DFT results

| Formula | Symmetry | System | Functional | Remark | Result |
|---|---|---|---|---|---|
| GaInNSb | #8 | nanosheet, 1-layer-thick film | GGA-PBEsol | doubtful | work function 4.55 eV |
| stishovite (SiO2) | P42/mnm | neutral O vacancy, 24-atom cell, Si-rich | MACE-MPA-0 (machine-learned potential) | - | E_f 3.37 eV |
| GeSe | - | nanosheet | LDA | - | CBM depth below vacuum 3.74 eV |
| Nb2Ti2CN3 | #139 | - | LDA | - | density of states within about 0.4 eV of the Fermi energy 0.411 states/eV per atom; ΔE_mix vs. P4/mmm TiNbN2 and P4/mmm TiNbC2 -26.15 meV per atom |
| Ge3CSi4O16 | C2 | - | MACE-MPA-0 (machine-learned potential) | - | formation enthalpy -2.25 eV per atom |
| HgCd2Mg2Te5 | #160 | Sb_Cd defect (site 1 of 2), dopant: Sb, 16.7% | GGA-PBEsol | - | cell parameter a 4.629 Å; unit-cell parameter c 56.29 Å; ⟨d⟩ from the doped site to its 4 NNs 3.020 Å; relative change in volume per atom 1.779 % |
| Ta | - | (110) surface slab, ≈14 Å thick, Ta → W substitution at the outermost Ta sites | GGA-PBEsol | - | computed E_gap 0.00 eV |
| CuAg3I4 | #215 | - | B3LYP | - | computed E_gap 2.73 eV |